DFT results

We ran GGA-PBEsol on the (001) surface plane of HfTa₅Mo₆ intermetallic (Immm, No. 71) (film thickness 13.6 Å) and found that its E_vac − EF is 4.76 eV.

When Cd replacing Ag (Cd_Ag) in Sc₅Co₂Ag intermetallic (Fmmm, No. 69) (on 1 of 4 sublattice sites) is calculated with r²SCAN, the substitutional energy is 0.05 eV.

When Re replacing Fe (Re_Fe) in LiLa₂FeO₆ (lithium lanthanum iron oxide) (R3̄, No. 148) (on 1 of 4 sublattice sites) is calculated with TASK (remark: not the ground state), the total spin magnetic moment of the cell is 7 Bohr magnetons and the max. atomic spin moment ms is 2.310 Bohr magnetons.

When Y₄Ru₂Ag intermetallic (R3̄m, No. 166) is calculated with PET-OMat-S (machine-learned potential), the VRH shear modulus G is 25.70 GPa, the modulus of elasticity (Hill average) is 69.50 GPa, the C11 is 108.0 GPa, the C12 is 64.17 GPa, the C13 is 63.72 GPa and the C33 is 106.2 GPa.

We ran r²SCAN on In2Ga13Al9N15P9 (Cm) (middle pair) and found that its electronic density of states near the Fermi level (within about 0.4 eV) is 0.054 states/eV per atom.

We ran r²SCAN on ordered W₀.₇₅Mo₀.₂₅C (Imm2, No. 44) and found that its average volume per atom is 10.4 Å³/atom.

When O replacing C (O_C) in V₂AlC MAX phase (on 1 of 8 sublattice sites) is calculated with r²SCAN, the electronic density of states near the Fermi level (within about 0.4 eV) is 0.558 states/eV per atom.

When a neutral Y interstitial in Y2Au3AgGa4 (P-4m2) (30-atom cell) is calculated with HSE, the electronic density of states near the Fermi level (within about 0.4 eV) is 0.305 states/eV per atom.

We ran HSE on PtCoCu₂ intermetallic (I4̄m2, No. 119) and found that its electronic density of states near the Fermi level (within about 0.4 eV) is 0.266 states/eV per atom, its spin polarization near the Fermi level is -22.24 % and its max. atomic spin moment ms is 2.491 Bohr magnetons.

We ran HSE on In substituting for Si (site 4 of 5) in SnSi9 (Cm) (1 in 45) (remark: doubtful) and found that its substitutional energy is 1.22 eV.

When Gd substituting for Pb (site 1 of 2) in Pb3O4 (Pbam) (1 in 12) is calculated with GGA-PBEsol (remark: doubtful), the total spin magnetic moment of the cell is 6.984 Bohr magnetons and the max. atomic spin moment ms is 6.837 Bohr magnetons.

When a neutral N vacancy (V_N) in Ti₄AuSbN₂ (P6̄m2, No. 187) (supercell of 32 atoms) is calculated with HSE, the electronic density of states near the Fermi level (within about 0.4 eV) is 0.513 states/eV per atom.

When ZrNbTaAu₂ intermetallic (Cmcm, No. 63) is calculated with PET-MAD-S 1.6 (machine-learned potential), the speed of sound (shear waves, polycrystal) is 1.903 km/s and the Debye characteristic temperature from elastic data is 240.6 K.

We ran HSE12s on a sheet of NbMo3S8 (Cm) (2 layers) and found that its calculated VBM–CBM gap is 0.00 eV.

When the (101) surface of MgCeSn2 (I-42m) (13.5 Å film) is calculated with GGA-PBEsol, the average nearest-neighbour interatomic distance is 3.035 Å, the height difference between the highest and lowest nuclei in the film is 12.95 Å and the smallest interatomic separation is 2.959 Å.

We ran LDA on the CoS₂Cl₂ (001) surface (C2/m, No. 12) (film thickness 13.9 Å) and found that its E_vac − EF is 5.68 eV.

We ran r²SCAN on a neutral Po vacancy in La4PoTe3 (Pm-3m) (32-atom cell) and found that its mean outward NN displacement Δr around the defect is -0.128 Å and its largest displacement of a host atom is 0.128 Å.

We ran GGA-PBEsol on a (0001) film of Pt₂Cu intermetallic (thickness ~13 Å, Au replacing the outermost Pt atoms) (remark: doubtful) and found that its E_vac − EF is 5.10 eV.

We ran rVV10 on a (100) film of Pb₂SnS₃ (lead tin sulfide) (t_film ≈ 8 Å, surface ∥ parent {110}_cubic, outermost Pb → Cd) and found that its EA is 4.33 eV.

When the rocksalt CdO (001) surface (film thickness 11.8 Å) is calculated with GGA-PBEsol, the E_surf is 0.68 J/m². Experiment gives CdO (Fm-3m) a mean surface energy of 0.5 J/m² (rough surface enthalpy from heat of dissolution of powder, heat of solution calorimetry).

When Ca₂Co₂GeN (Immm, No. 71) is calculated with r²SCAN, the average volume per atom is 17.0 Å³/atom.

We ran GGA-PBEsol on Ti substituting for Hf in full-Heusler HfNi2Sn (Fm-3m) (1 in 8) and found that its electronic density of states near the Fermi level (within about 0.4 eV) is 0.537 states/eV per atom.

When YSeO3F (P21/m) is calculated with PBE0, the calculated VBM–CBM gap is 6.32 eV.

When a neutral N vacancy (V_N) (next to 2 Hf and 4 Ti) in Hf₃ZrTi₂N₆ (hafnium zirconium titanium nitride) (P4/mmm, No. 123) (48-atom cell, chemical potentials of the pure elements) is calculated with GGA-PBEsol, the defect formation enthalpy ΔHf is 2.89 eV.

When the NaHS (112̄0) surface (R3m, No. 160) (film thickness 15.5 Å) is calculated with GGA-PBEsol, the IP is 5.44 eV.

When IrAlO₄ (iridium aluminum oxide) (Cmmm, No. 65) is calculated with OFR2, the average volume per atom is 9.9 Å³/atom.

When Ta replacing Hf (Ta_Hf) in HfNi₂ZnAl₄ intermetallic (I4/mmm, No. 139) (on 1 of 4 sublattice sites) is calculated with GGA-PBEsol, the electronic density of states near the Fermi level (within about 0.4 eV) is 0.363 states/eV per atom.

We ran r²SCAN+SOC on the (10-10) surface of Ti2TaZn6 (P6/mmm) (6.3 Å film) and found that its calculated VBM–CBM gap is 0.00 eV.

We ran LDA on Sc₅SbTe₄ (I4/m, No. 87) and found that its electronic density of states near the Fermi level (within about 0.4 eV) is 0.728 states/eV per atom.

We ran optB88-vdW on NpSi₃ (neptunium silicide) (P4/mmm, No. 123) and found that its electronic density of states near the Fermi level (within about 0.4 eV) is 1.121 states/eV per atom and its max. atomic spin moment ms is 2.326 Bohr magnetons.

We ran HSE on a neutral interstitial H atom (Hᵢ) in Sc₂HfRu₃ intermetallic (P4/mmm, No. 123) (24-atom cell, chemical potentials of the pure elements) (remark: doubtful: it includes the strain energy of another functional's geometry) and found that its defect formation enthalpy ΔHf is -0.96 eV.

We ran LDA on the (112̄0) surface plane of NiCuSn₆ intermetallic (R3̄, No. 148) (film thickness 9.3 Å) (remark: doubtful) and found that its electronic density of states near the Fermi level (within about 0.2 eV) is 0.371 states/eV per atom.